Ti6C5 in C2/m | r²SCAN | energy of formation: -0.9 eV/atom
monoclinic LaTaO4 in P21/c | HSE | energy of formation: -3.4 eV/atom